In₂GaAl₄P₇ (Imm2, orthorhombic), neutral In-site vacancy, simulation box of 28 atoms
functional: vdW-DF-C09
remark: doubtful
total magnetic moment per cell: 0.998 Bohr magnetons

(010)-oriented RbNa₂H₃ surface (Immm, orthorhombic), 9.5-Å-thick slab
functional: HSE06 hybrid DFT
calculated direct gap Eg,dir: 4.130 eV

Mo7Ag (P4/mmm), neutral Mo vacancy (site 1 of 3), 32-atom cell, Mo-rich
functional: r2SCAN+rVV10
formation energy E_f: 2.04 eV

ZrReS₄, Ta on the Re site in a sheet, 1/6 substitution
functional: r2SCAN meta-GGA
electron affinity χ: 5.76 eV

(010)-oriented Sr₂ZnPBi surface (P2₁/m, monoclinic), 4.5-Å-thick slab
functional: DFT (PBEsol)
surface formation energy: 0.71 J m-2

Ba₂TiNbO₆ (Fm-3m, cubic), neutral H interstitial, simulation box of 30 atoms
functional: HSE06 hybrid DFT
electronic density of states near the Fermi level (within about 0.4 eV): 0.214 states/eV per atom

(11-20)-oriented Cd₂Hg₂SSe₃ surface (P3m1, trigonal), 4.3-Å-thick slab
functional: r2SCAN meta-GGA
ionization potential (IP): 5.95 eV

(110)-oriented Sc₂FeAg surface (P4/mmm, tetragonal), 4.4-Å-thick slab
functional: r2SCAN meta-GGA
remark: doubtful
calculated Eg: 0.00 eV

BiAsSe₃ (R3m, rhombohedral)
functional: PBE0
calculated largest energy gap near the Fermi level: 1.290 eV
calculated gap between the highest occupied and lowest unoccupied levels: 1.290 eV

(110)-oriented ScNiAl₄ surface (P2₁/m, monoclinic), 3.8-Å-thick slab
functional: BEEF-vdW
remark: doubtful
electronic density of states near the Fermi level (within about 0.2 eV): 0.683 states/eV per atom

(010)-oriented Cs₂TlSb surface (P2₁/m, monoclinic), 7.1-Å-thick slab
functional: HSE06 hybrid DFT
electron affinity χ: 1.67 eV

Sc₅MoN₆ (C2/m, monoclinic)
functional: rev-vdW-DF2
electronic density of states near the Fermi level (within about 0.4 eV): 0.377 states/eV per atom

(101)-oriented PdNi₂Al₃ surface (P4/mmm, tetragonal), 5.5-Å-thick slab
functional: HISS
calculated Eg: 0.00 eV

BaCaZn₂Ga₂ (P-3m1, trigonal), Cd on the Ga site, 1/8 substitution
functional: PET-MAD-S 1.6 (machine-learned potential)
substitution energy E_sub: 0.41 eV

Li₃Ta₂NbCo₃Al₃ (Imm2, orthorhombic)
functional: WC
remark: doubtful: it includes the strain energy of another functional's geometry
E_f: -0.34 eV/atom

Rb₂Cd₂OSe₂ (C2/m, monoclinic), neutral Cd-site vacancy, pure-element reservoirs, 28-atom supercell
functional: GAM
remark: doubtful: it includes the strain energy of another functional's geometry
formation energy E_f: 2.87 eV

gold(I) iodide (Cmme, orthorhombic), Te on the I site, 1/16 substitution
functional: r2SCAN+rVV10
remark: doubtful: it includes the strain energy of another functional's geometry
substitution energy E_sub: 1.10 eV

WMoGe2Si2 (Amm2), (010) surface, 4.6 Å film
functional: DFT (PBEsol)
work function: 4.49 eV

SrAu₂Ag₂ (I4/mmm, tetragonal), Pd on the Ag site, 1/10 substitution
functional: r2SCAN+SOC
electronic density of states near the Fermi level (within about 0.4 eV): 0.303 states/eV per atom

Y₂C₃N₆ (C2/m, monoclinic), Se on the N site (site 3 of 3), 1/18 substitution
functional: r2SCAN meta-GGA
substitution energy E_sub: 3.93 eV

(001)-oriented CrCo₂ surface (Cmcm, orthorhombic), 7.8-Å-thick slab
functional: DFT (PBEsol)
remark: doubtful
electronic density of states near the Fermi level (within about 0.2 eV): 1.361 states/eV per atom
DOS spin polarization near EF: -19.91 %
maximum local spin moment: 1.022 Bohr magnetons

Cu2Al (P-3m1), (10-10) surface, 10.7 Å film
functional: DFT (PBEsol)
work function: 4.53 eV

HfSn₂S₂Se₄ (C2/m, monoclinic), ultrathin sheet, number of layers: 2
functional: rVV10
ionization potential (IP): 5.98 eV

TiPd2 (I4/mmm), Li substituting for Pd, 1 in 18
functional: DFT-LDA
electronic density of states near the Fermi level (within about 0.4 eV): 0.648 states/eV per atom